| Crystal | Symmetry | Case | Method | Remark | Result |
|---|---|---|---|---|---|
| GaB5P6 | P1, #1 | Ge-on-B substitution (site 3 of 5), 1/10 substitution | PET-MAD-S 1.6 (machine-learned potential) | - | energy of substitution 1.3 eV |
| Li4CuNCl2 | Immm, #71 | (1 0 0) surface plane, film thickness 3.6 Å | HSEsol | - | ionization energy 5.2 eV |
| KPtF6 (potassium hexafluoroplatinate(V)) | R-3m, #166 | Sr-on-K substitution, with 25% strontium | OFR2 | - | DOS within ~0.4 eV of EF 0.864 states/eV per atom |
| Ca2Au6Sb | P-3m1 | (10-10) surface, 11.0 Å film | SevenNet-l3i5 (machine-learned potential) | - | γ_surf 0.6 J m-2 |
| Ba2Cu2SSe2 | C2/m, #12 | Mg-on-Cu substitution, 1/8 substitution | r²SCAN+rVV10 | doubtful: it includes the strain energy of another functional's geometry | energy of substitution -0.6 eV |
| Ca2Au3Bi | P6/mmm | Na substituting for Ca (next to 12 Au and 2 Ca), 1 in 12 | r²SCAN | - | a 9.650 Å; lattice parameter c 3.597 Å; average bond length at the dopant site (14 nearest neighbors) 3.331 Å; atomic volume change ΔΩ/Ω0 0.165 % |
| wurtzite-stannite MgCu2SiS4 | - | Cd-on-Cu substitution, 1/8 substitution | GGA-PBEsol | - | energy of substitution 1.6 eV |
| Cd5S4Te | I-4m2, #119 | (1 0 0) surface plane, film thickness 8.5 Å | HSE12 | - | ionization energy 5.9 eV |
| ZrAu | P4/nmm | - | HSE | - | DOS within ~0.2 eV of EF 0.420 states/eV per atom; Fermi-surface average of vF 5.878 10⁵ m/s |
| ScPd4Ga2Al | R-3m, #166 | (10-10) surface plane, film thickness 6.3 Å | r²SCAN | - | γ_surf 1.4 J m-2 |
| Li2CoSnS4 | Pc, #7 | Zn-on-Li substitution (site 2 of 2), 1/8 substitution | HSE | - | energy of substitution 1.9 eV |
| RbCaSb | P4/nmm | (100) surface, 13.3 Å film | HSE | - | γ_surf 0.4 J m-2 |
| LiC12 | P6/mmm, #191 | - | r²SCAN+D3(BJ) | - | DOS within ~0.4 eV of EF 0.122 states/eV per atom |
| Sc2Pd9Te | P4/mmm, #123 | - | GGA-PBEsol | - | c33 218.4 GPa; c44 77.16 GPa; isotropic Poisson ratio (VRH) 0.337 |
| LiZr2N3 | P-3m1, #164 | - | GGA-PBEsol | doubtful: it relaxed to a cell whose proportions differ from the given one's by over 8% | hole eff. mass (directional harmonic avg.) 0.765 m0 |
| Hf2S3Se | P21/m, #11 | ultrathin sheet, thickness 1 layer | r²SCAN+rVV10 | - | calculated bandgap energy 1.3 eV |
| Y5ScRh3Pd3 | Imm2, #44 | - | PET-MAD-S 1.6 (machine-learned potential) | - | Voigt–Reuss–Hill shear modulus 33.96 GPa; VRH Young's modulus 90.91 GPa; maximum zone-centre phonon frequency ω_max of the modelled cell 206.7 cm⁻¹; mixing energy relative to Sc2RhPd and Y2RhPd in the Fm-3m structure 14.51 meV atom⁻¹; isotropic Poisson ratio (VRH) 0.339; aggregate compressional wave velocity VP 4.253 km/s |
| NaAlPo2 | I4/mcm, #140 | (1 0 1) surface plane, film thickness 8.0 Å | HSE | - | ionization energy 5.2 eV |
| La2GaTe | Cmcm, #63 | - | SevenNet-l3i5 (machine-learned potential) | - | formation energy per atom -1.1 eV atom⁻¹ |
| Ca2Pt7ZnP3 | I-4m2 | neutral P vacancy (4-fold site), 26-atom cell, from the pure elements | PET-OMAD-S (machine-learned potential) | - | defect formation enthalpy ΔHf 3.1 eV |
| Ti4AuSiN2 | P-6m2, #187 | neutral N on the Si site, 32-atom simulation cell, with respect to the elemental phases | SOGGA | doubtful: it includes the strain energy of another functional's geometry | defect formation enthalpy ΔHf 1.5 eV |
| Al3GaP4S12Se4 | P1, #1 | - | r²SCAN | - | hole eff. mass (directional harmonic avg.) 0.951 m0; mixing energy relative to AlPS3Se and GaPS3Se in the P1 structure 0.008 meV atom⁻¹ |
| La4HfZrO10 | Amm2, #38 | neutral native Hf interstitial, 48 atoms/cell | HLE17 | - | calculated largest spacing between adjacent energy levels near the Fermi level 2.943 eV; calculated energy of the lowest unoccupied state relative to the highest occupied state 0.155 eV |
| La3Si2C2 | I4/mmm, #139 | (1 0 0) surface plane, film thickness 7.6 Å | PET-OMat-S (machine-learned potential) | - | γ_surf 0.9 J m-2 |
| Ca2Ir2GaAl | C2/c, #15 | - | GGA-PBEsol | - | volume per atom 20 Å³ per atom |
| Mg2Rh | Cmcm, #63 | - | GGA-PBEsol | - | bulk modulus 90 GPa |
| Ti2TaW2Mo4 | C2/m | (001) surface, 20.1 Å film | r²SCAN | - | E_vac − EF 4.6 eV |
| Y2TiNbSi2 | P-4m2, #115 | neutral Ti on the Nb site, 24 atoms/cell | HSE | doubtful: the cells may be in different spin or electronic states, so their differences needn't come from the stated change | electron spin polarization in an energy window around EF 35.54 %; total spin moment ms of the cell 4.777 μ_B |
| VO (vanadium monoxide) | P4/nmm, #129 | - | HSE | - | DOS within ~0.2 eV of EF 0.457 states/eV per atom; Fermi-surface average of vF 5.650 10⁵ m/s |
| CoNi6Cu | P4/mmm | Pd substituting for Ni (next to 4 Co and 8 Ni), 1 in 24 | r²SCAN+rVV10 | - | DOS within ~0.4 eV of EF 0.981 states/eV per atom; electron spin polarization in an energy window around EF -70.28 %; total spin moment ms of the cell 23.32 μ_B; maximum site-projected spin moment 2.062 μ_B |
| Zr5Ti3N8 | Cmm2, #35 | Mo-on-Zr substitution (site 1 of 4), 1/10 substitution | PET-MAD-S 1.6 (machine-learned potential) | - | energy of substitution 3.2 eV |
| MnRhP | Pnma, #62 | (0 0 1) surface plane, film thickness 7.0 Å | r²SCAN | - | γ_surf 1.5 J m-2 |